With DFT (r2SCAN), we obtain for a CsCl-type iron monosilicide(110) slab (13.5 Å film) a mean density of states in a window of roughly ±0.2 eV centred on E_F of 0.281 states/eV per atom.
Calculations on a (010)-oriented surface of BaLa5Sb6 (barium lanthanum antimonide) in C2/m (20.8 Å film) with BLYP (remark: doubtful: the cells may differ in a second way, such as a distortion that only some of them made, so their differences needn't come from the stated change) yield a mean density of states in a window of roughly ±0.2 eV centred on E_F of 0.285 states/eV per atom.
With vdW-DF3-opt1, we obtain for a (100) film of HfNbPd (about 8 Å thick (on the ordered crystal's own axes), with Pt for the outermost Pd) a mean density of states in a window of roughly ±0.2 eV centred on E_F of 0.817 states/eV per atom.
With DFT (PBEsol), we obtain for an intermetallic CoPd3Ni4(100) slab in I4/mmm (9.2 Å film) a mean density of states in a window of roughly ±0.2 eV centred on E_F of 1.433 states/eV per atom, a spin polarization near the Fermi level of -72.61 % and a maximum local spin moment of 2.046 μ_B.
With mBEEF, we obtain for an intermetallic Ca2NiCu(11-20) slab in R3m (6.1 Å film) a mean density of states in a window of roughly ±0.2 eV centred on E_F of 0.700 states/eV per atom.
With mBEEF, we obtain for a Sc2HfNiCu2Al3(010) slab in Amm2 (12.0 Å film) a mean density of states in a window of roughly ±0.2 eV centred on E_F of 0.624 states/eV per atom.
Calculations on intermetallic RuCo2Ni in P-6m2 with DFT-LDA yield a mean density of states in a window of roughly ±0.2 eV centred on E_F of 1.299 states/eV per atom, a mean carrier speed at the Fermi energy of 2.698 10⁵ m/s, a spin polarization near the Fermi level of -34.86 % and a maximum local spin moment of 1.277 μ_B.
Calculations on Heusler Rh2NiSn with DFT (r2SCAN) yield a mean density of states in a window of roughly ±0.2 eV centred on E_F of 1.188 states/eV per atom, a mean carrier speed at the Fermi energy of 1.828 10⁵ m/s, a spin polarization near the Fermi level of -84.12 % and a maximum local spin moment of 0.859 μ_B.
Calculations on a γ-iron disilicide(110) slab (7.6 Å film) with r²SCAN+rVV10 yield a mean density of states in a window of roughly ±0.2 eV centred on E_F of 0.667 states/eV per atom.
Calculations on an intermetallic RhAuCu2(110) slab in P4/mmm (3.9 Å film) with DFT (PBEsol) yield a mean density of states in a window of roughly ±0.2 eV centred on E_F of 1.574 states/eV per atom.
Calculations on an orthorhombic palladium monogermanide(110) slab (9.1 Å film) with r²SCAN+SOC yield a mean density of states in a window of roughly ±0.2 eV centred on E_F of 0.329 states/eV per atom.
With HISS, we obtain for an intermetallic La3Cu2Zn(110) slab in P4/mmm (10.3 Å film) a mean density of states in a window of roughly ±0.2 eV centred on E_F of 0.791 states/eV per atom.